Simulation summary

compound & symmetry & case & functional & remark & DOS within ~0.4 eV of EF [states/eV per atom] \\
\hline
NaAlSi & P4/nmm & Si-site Ga, 1 in 8 & optB86b-vdW & - & 0.185 \\
ScNi2 & Fd-3m & Ti substituting for Sc, 1 in 8 & LDA & - & 0.913 \\
ZrTiN & Pmn2₁ & neutral antisite Ti on the Zr sublattice, 24-atom cell & PBE & - & 0.560 \\
Zr₃CN & R3c & N-site P, 1 in 6 & PBE & - & 0.612 \\
Ga3AsSb2 & P3m1 & - & PBE & doubtful & 0.056 \\
Si₆Ge₅Sn & P3m1 & Si-site B (site 3 of 6), 1 in 18 & GFN1-xTB (tight binding) & - & 0.130 \\
TiAl₂ & I4₁/amd & Ti-site Mo, 1 in 8 & TPSS & - & 0.489 \\
Hf₂Ti₂C₃N & R3̄m & neutral C self-interstitial, 32-atom cell & r2SCAN+rVV10 & - & 0.202 \\
ZrMoN₂ & P6̄ & Zr-site Pb (3-fold site), 11.1% Pb & r²SCAN & - & 0.252 \\
tungsten mononitride & P6₃mc & (101̄0)-oriented surface, 7.5 Å film & PBE & - & 0.585 \\
WNbS₂Te₂ & P3m1 & - & LDA & doubtful: the average over energy may be far from the value at the Fermi level itself, and can even change the other way & 0.446 \\
epsilon-Ag₃Sn & - & Ag-site Zn (site 1 of 2), 16.7% Zn & TPSS & - & 0.267 \\